Computed values

Cr₂SiO₅ [P1̄], temperature: 600 by HSE06 -> four-phonon scattering fraction for heat-carrying phonons at 600 K (BTE, HSE06) 3.7 %, mean free path above which phonons carry half of the heat at 600 K (Boltzmann transport, HSE06) 64.0 nm